Computed values

[r2SCAN+rVV10] antipolar orthorhombic (Pbca) HfO2, clamped to the polar phase's (011) plane at -1% biaxial strain, in its own lowest orientation (remark: not checked against measurements): theoretical E_gap = 4.9 eV
[HSE06 on r2SCAN+rVV10 geometries] Pbcn-phase Hf0.5Zr0.5O2 with Ce substituting 6.25% of the cations, Hf15Zr15Ce2O64 SQS supercell, one configuration, matched to the polar phase's (001) plane at -3% biaxial strain, own lowest-energy orientation (remark: not checked against measurements): theoretical E_gap (counting any defect levels) = 4.2 eV
[HSE] wurtzite GaN alloyed with Lu at 33.3% of the cation sites, relaxed lattice parameters and positions (zero stress), one Ga32Lu16N48 SQS, no configurational averaging (remark: this method missed its lab check): theoretical E_gap (counting any defect levels) = 3.1 eV
[HSE06 on r2SCAN+rVV10 geometries] an antiparallel bilayer of MoSe2 in AbA BaB stacking, sites lettered from the bottom, anions in capitals (remark: not checked against measurements): theoretical E_gap = 1.8 eV
[HSE06 on r2SCAN+rVV10 geometries] polar orthorhombic HfO2 with Si substituting for 6.25% of the cations, -1% biaxially strained (111) film, disorder represented by a single Hf30Si2O64 SQS, concerted polarization flip, polar and spacer layers exchanging roles (remark: another path to the same state is lower): theoretical E_gap (at the transition state) = 6.6 eV
[r2SCAN+rVV10] La-substituted polar orthorhombic ZrO2 with La on 12.5% of cation sites and 3.12% of the O sites vacant to compensate it, (111) film, 0% biaxial strain, one Zr28La4O62 SQS (remark: not checked against measurements; the polar phase is strongly distorted): theoretical E_gap (counting any defect levels) = 4.0 eV
[r2SCAN+rVV10] tetragonal (P42/nmc) Hf0.5Zr0.5O2 with Ta on 3.12% of the cation sites and N on 1.56% of the anion sites, stress-free, one quasi-random Zr16Hf15TaO63N cell (remark: not checked against measurements): theoretical E_gap (counting any defect levels) = 4.3 eV
[HSE06 on r2SCAN+rVV10 geometries] layered hexagonal (held flat) AlN with Gd on 33.3% of the cation sites, clamped to the wurtzite phase's (0001) plane at +1% biaxial strain, one quasi-random Al32Gd16N48 cell (remark: this method missed its lab check; 4f levels left out): theoretical E_gap (counting any defect levels) = 2.5 eV
[GGA-PBEsol] cubic rocksalt (B1) ZnO with 8.33% strontium substitution on the cation sublattice, relaxed lattice parameters and positions (zero stress), one Zn44Sr4O48 SQS, no configurational averaging (remark: the same calculation in HSE06 missed its lab check): theoretical E_gap (counting any defect levels) = 1.1 eV
[HSE06 on r2SCAN+rVV10 geometries] zinc blende GaN with Mg on 8.33% of the cation sites and Zr on 8.33% of the cation sites, stress-free, one quasi-random Ga40Mg4Zr4N48 cell (remark: this method missed its lab check): theoretical E_gap (counting any defect levels) = 2.9 eV
[r²SCAN] polar orthorhombic (Pca21) HfO2 with Gd on 12.5% of the cation sites and compensating vacancies on 3.12% of the O sites, (001) film at 0% biaxial strain, one quasi-random Hf28Gd4O62 cell (remark: not checked against measurements; 4f levels left out): theoretical E_gap (counting any defect levels) = 4.3 eV
[HSE] polar o-HfO2 co-doped on the cation sublattice with La (3.12%) and Nb (3.12%), relaxed lattice parameters and positions (zero stress), one Hf30LaNbO64 SQS, no configurational averaging (remark: not checked against measurements): theoretical E_gap (counting any defect levels) = 4.7 eV
[HSE] polar orthorhombic (Pca21) ZrO2 with La on 6.25% of the cation sites, Ga on 6.25% of the cation sites and compensating vacancies on 3.12% of the O sites, stress-free, one quasi-random Zr28La2Ga2O62 cell (remark: not checked against measurements; the polar phase is strongly distorted): theoretical E_gap (counting any defect levels) = 5.2 eV
[r2SCAN+rVV10] Zn/O co-doped AlN (8.33% Zn on metal sites, 8.33% O on anion sites) constrained to the flat-layered hexagonal geometry, relaxed lattice parameters and positions (zero stress), one Al44Zn4N44O4 SQS, no configurational averaging (remark: the same calculation in HSE06 missed its lab check): theoretical E_gap (counting any defect levels) = 3.6 eV
[r²SCAN] (Zn, Zr)-codoped w-AlN with Zn on 8.33% and Zr on 8.33% of cation sites, (0001) film, +1% biaxial strain, one Al40Zn4Zr4N48 SQS (remark: the same calculation in HSE06 missed its lab check): theoretical E_gap (counting any defect levels) = 2.7 eV
[HSE06 on r2SCAN+rVV10 geometries] tetragonal (P42/nmc) HfO2 with Al on 6.25% of the cation sites, Y on 6.25% of the cation sites and compensating vacancies on 3.12% of the O sites, stress-free, one quasi-random Hf28Al2Y2O62 cell (remark: not checked against measurements; the tetragonal cell is distorted, and is tetragonal only on average): theoretical E_gap (counting any defect levels) = 5.9 eV
[GGA-PBEsol] zincblende Al0.67Sc0.33N with 2.08% La cation substitution, relaxed lattice parameters and positions (zero stress), one Al31Sc16LaN48 SQS, no configurational averaging (remark: the same calculation in HSE06 missed its lab check): theoretical E_gap (counting any defect levels) = 2.4 eV
[HSE06 on r2SCAN+rVV10 geometries] wurtzite AlN alloyed with Y at 8.33% of the cation sites, (0001) film, 0% biaxial strain, one Al44Y4N48 SQS (remark: this method missed its lab check): theoretical E_gap (counting any defect levels) = 5.0 eV
[r2SCAN+rVV10] Hf0.5Zr0.5O2:Sc (6.25 cat%) in the monoclinic P21/c phase with compensating V_O on 1.56% of sites, Hf15Zr15Sc2O63 SQS supercell, one configuration, matched to the polar phase's (111) plane at -1% biaxial strain, own lowest-energy orientation (remark: not checked against measurements; the monoclinic phase is strongly distorted): theoretical E_gap (counting any defect levels) = 4.2 eV
[HSE06 on r2SCAN+rVV10 geometries] zinc blende AlN with Y on 41.7% of the cation sites, stress-free, one quasi-random Al28Y20N48 cell (remark: this method missed its lab check): theoretical E_gap (counting any defect levels) = 3.3 eV
[HSE06 on r2SCAN+rVV10 geometries] (Ca, Ti)-codoped w-AlN with Ca on 16.7% and Ti on 16.7% of cation sites, (0001) film, 0% biaxial strain, one Al32Ca8Ti8N48 SQS (remark: this method missed its lab check): theoretical E_gap (counting any defect levels) = 2.5 eV
[GGA-PBEsol] non-polar orthorhombic HfO2 (space group Pbcn) doped with 3.12 cat.% Mg and charge-balanced by oxygen vacancies on 1.56% of oxygen sites, Hf31MgO63 SQS supercell, one configuration, matched to the polar phase's (001) plane at -3% biaxial strain, own lowest-energy orientation (remark: not checked against measurements): theoretical E_gap (counting any defect levels) = 4.0 eV
[HSE] Yb-substituted polar orthorhombic ZrO2 with Yb on 12.5% of cation sites and 3.12% of the O sites vacant to compensate it, relaxed lattice parameters and positions (zero stress), one Zr28Yb4O62 SQS, no configurational averaging (remark: not checked against measurements; the polar phase is strongly distorted; 4f levels left out): theoretical E_gap (counting any defect levels) = 5.2 eV
[DD-PBE0 on r2SCAN+rVV10 geometries] Be-alloyed rock-salt MgO containing 4 Be in place of Mg per 16 formula units, (001) thin film clamped to the VN substrate lattice, modeled by one SQS in space group P1 (remark: not checked against measurements): theoretical E_gap = 8.0 eV